TASK gives H interstitial near the amorphous La2O3/amorphous SiO2 interface (site in a-La2O3 at 1.8 Å from interface no. 2, bound to 1 O in the +1 state and to 3 La in the -1 state) (remark: one site in one model; includes a wider rearrangement of the stack; not converged with the cell's size; the same calculation in HSE06 missed its lab check) an E(+1/-1) − EV, with EV of amorphous La2O3 of 2.25 eV.
TASK predicts that V_O defect in the interface region of a-La2O3 on a-HfO2 (site in the amorphous HfO2 film, 5.2 Å off interface 2, CN = 3 (Hf)) (remark: one site in one model; the glass itself may hold the carrier; the same calculation in HSE06 missed its lab check) has an E(-1/-2) − EV, with EV of amorphous La2O3 of 3.89 eV.